{"compound": "AgAuO2Sn", "space_group": "C2/c", "method": "SCAN+rVV10", "computed smallest direct gap [eV]": 0.706}
{"compound": "Co3Ru7", "space_group": "C2/m", "method": "r2SCAN meta-GGA", "remark": "doubtful: it includes the strain energy of another functional's geometry", "energy of formation [eV per atom]": 0.24}